When GeSi2O6 (C2) (-2.4% (001) biaxial strain) is calculated with SevenNet-l3i5 (machine-learned potential), the energy relative to the unstrained cell is 3.827 meV/atom and the mean in-plane stress, positive in tension is -1.940 GPa. We ran GFN1-xTB (tight binding) on Ga6P3As2Sb (Cm) (+2% biaxial strain in the (010) plane, other dimensions held) and found that its energy relative to the unstrained cell is 8.533 meV/atom and its mean in-plane stress, positive in tension is 2.728 GPa. When ordered SnS1.5Se0.5 (Imm2) (+2.4% [100] uniaxial strain, lateral dimensions fixed) is calculated with PBEsol, the energy relative to the unstrained cell is 2.889 meV/atom and the uniaxial stress, positive in tension is 1.804 GPa. When rock salt LiF (uniaxially strained by -0.8% along [001]) is calculated with PBEsol, the energy relative to the unstrained cell is 0.202 meV/atom and the uniaxial stress, positive in tension is -0.897 GPa. We ran MACE-MPA-0 (machine-learned potential) on InGa2AlO6 (Cm) (+1.5% biaxial strain in the (001) plane, other dimensions held) and found that its energy relative to the unstrained cell is 5.318 meV/atom and its mean in-plane stress, positive in tension is 4.757 GPa. We ran PET-OMat-S (machine-learned potential) on anatase-type SnO2 (I41/amd) (-2% uniaxial strain along [110]) and found that its energy relative to the unstrained cell is 1.908 meV/atom and its uniaxial stress, positive in tension is -2.091 GPa. When InGaZnO4 (R3m) (+0.75% (0001) biaxial strain) is calculated with PBE, the energy relative to the unstrained cell is 1.025 meV/atom and the mean in-plane stress, positive in tension is 1.800 GPa. When Li8GeO6 (P63cm) (+0.5% uniaxial strain along [1-100]) is calculated with PET-OMat-S (machine-learned potential), the energy relative to the unstrained cell is 0.088 meV/atom and the uniaxial stress, positive in tension is 0.589 GPa. We ran PBE on 2H-CuGaO2 (+1.6% (0001) biaxial strain, out-of-plane dimension fixed) and found that its energy relative to the unstrained cell is 4.813 meV/atom and its mean in-plane stress, positive in tension is 4.410 GPa. We ran PBEsol on ordered PbZr0.5Ti0.5O3 (P4mm) (+1.2% (001) biaxial strain) and found that its energy relative to the unstrained cell is 2.177 meV/atom and its mean in-plane stress, positive in tension is 2.219 GPa. When ScZnAlO4 (R3m) (-2% (0001) biaxial strain) is calculated with MACE-MPA-0 (machine-learned potential), the energy relative to the unstrained cell is 8.636 meV/atom and the mean in-plane stress, positive in tension is -6.398 GPa. When CdMnTe2 (P-3m1) (-3% uniaxial strain along [0001], other dimensions held) is calculated with LDA (remark: doubtful), the energy relative to the unstrained cell is 4.654 meV/atom. When ordered Mg0.25Zn0.75O (P3m1) (+1.2% (11-20) biaxial strain) is calculated with PET-OMat-S (machine-learned potential), the energy relative to the unstrained cell is 2.069 meV/atom and the mean in-plane stress, positive in tension is 2.286 GPa. When PtNi3Ge4 (Pm) (+1.5% (001) biaxial strain) is calculated with vdW-DF-cx (remark: doubtful: it includes the strain energy of another functional's geometry), the energy relative to the unstrained cell is 7.057 meV/atom. When SnWO5 (Pmma) (-2.4% (001) biaxial strain) is calculated with rev-vdW-DF2 (remark: doubtful), the energy relative to the unstrained cell is 10.91 meV/atom. We ran PET-OMat-S (machine-learned potential) on Pb3SnRu2O9 (P4/mmm) (+1.5% (001) biaxial strain) and found that its energy relative to the unstrained cell is 4.172 meV/atom and its mean in-plane stress, positive in tension is 3.278 GPa.